Formula, Symmetry, Functional, Elastic tensor component C44 [GPa], Voigt-Reuss-Hill Poisson ratio ν_VRH, Longitudinal wave speed cL in a polycrystal [km/s], Shear sound speed (polycrystalline) [km/s], θD^el [K]
chalcopyrite MgSnAs2, "I-42d, no. 122", HSE06, 35.63, 0.295, 4.472, 2.412, 265.4